The (100) surface plane of ordered Mg0.2Cd0.8S [I-4m2] (6.2 Å thick layer) was studied in r2SCAN meta-GGA, where its electron affinity equals 3.80 eV. Within rMS-RPBEl, the (010) surface plane of Bi2S2Se [Immm] (13.8 Å thick layer) is found to have an electron affinity of 4.12 eV. The (100) surface plane of ordered Cd0.8Hg0.2Se [I-4m2] (8.6 Å thick layer) was studied in HSEsol, where its electron affinity equals 4.32 eV. Within HSE06 hybrid DFT, the (100) surface of CsRbOsO4 [I-4] (6.6 Å film) is found to have an electron affinity of 1.70 eV. In at the Al position (InAl) in a sheet of AlAsSiS (sublattice concentration 1/12) was studied in DFT (PBEsol) (remark: doubtful), where its electron affinity equals 3.95 eV. The (110) surface plane of CsCaBr3 [Cmcm] (12.4 Å thick layer) was studied in r2SCAN meta-GGA, where its electron affinity equals 1.73 eV. Within HSE06 hybrid DFT, the (010) surface of BiGaSe3 [P21/m] (3.9 Å film) is found to have an electron affinity of 3.47 eV. Within r2SCAN meta-GGA, a sheet of Mo3S5Te (remark: doubtful) is found to have an electron affinity of 3.87 eV. The (10-10) surface plane of GaAl2As3 [P6_3mc] (3.5 Å thick layer) was studied in DFT (PBEsol), where its electron affinity equals 3.48 eV. Within HSE06+D3, a sheet of Hf2PtSe3Te3 [Cm] (1 monolayer) (remark: doubtful: the cells may differ in a second way, such as a distortion that only some of them made, so their differences needn't come from the stated change) is found to have an electron affinity of 4.24 eV. A sheet of TeO3 was studied in HLE17, where its electron affinity equals 8.47 eV. Within rVV10, a sheet of SrS2O6 [R3] (3 layers) (remark: doubtful) is found to have an electron affinity of 3.03 eV. The (100) surface of Mg2HgZnS4 [I-42m] (5.7 Å film) was studied in DFT (PBEsol), where its electron affinity equals 3.89 eV. The (010) surface plane of ordered In0.4Al0.6Sb [Imm2] (11.1 Å thick layer) was studied in sX-LDA, where its electron affinity equals 4.21 eV. Within WC, neutral Te on the Se site (TeSe) (site 2 of 4) in a sheet of Hf2PtSe4Te2 (periodic cell with 27 atoms) is found to have an electron affinity of 4.68 eV. Within DFT (PBEsol), the (001) surface plane of ZrF4 [P2_1/c] (3.8 Å thick layer) is found to have an electron affinity of 5.34 eV. Within HSE06 hybrid DFT, the (010) surface of Cd3Se2Te [Fdd2] (6.6 Å film) is found to have an electron affinity of 3.74 eV. The (010) surface plane of SrSiO3 [Pna2_1] (5.6 Å thick layer) was studied in HSE12s, where its electron affinity equals 1.28 eV. The (010) surface of Ba2HfOS3 [Immm] (7.5 Å film) was studied in DFT (PBEsol), where its electron affinity equals 2.76 eV. The (010) surface plane of NaCdAs [Pnma] (8.9 Å thick layer) was studied in MVS, where its electron affinity equals 3.10 eV. Within r2SCAN meta-GGA, the (100) surface plane of ordered SrSe0.8Te0.2 [I4/m] (14.9 Å thick layer) is found to have an electron affinity of 2.15 eV. The (11-20) surface plane of BaTaRhO6 [P312] (10.5 Å thick layer) was studied in DFT-LDA, where its electron affinity equals 5.97 eV. A sheet of PtSe2Br2 was studied in TASK, where its electron affinity equals 5.32 eV. The (100) surface plane of MgCu2SiS4 [I-42m] (8.1 Å thick layer) was studied in r2SCAN meta-GGA, where its electron affinity equals 4.55 eV.